First-principles data

HSE06 on r2SCAN geometries predicts that a Zn atom (bonded to 4 O; 3.03 Å from the defect) at interstitial H (charge +1; as a hydroxyl; nearest metals Zn at 2.5 Å, Ga at 2.5 Å, Zn at 2.5 Å, Ga at 2.7 Å and Zn at 3.0 Å) in low-density non-crystalline InGaZnO4 (mass density 5.53 g/cm³) (remark: such values missed their lab check; a learned potential made the glass) has a ⁶⁷Zn NMR quadrupolar coupling parameter C_Q of 20.3 MHz.